First-principles data

formula & symmetry & method & shear modulus [GPa] & Young's modulus [GPa] \\
\hline
Rh₆CuIn₃Ga₂ & Cmmm & DFT (r2SCAN) & 72 & 191 \\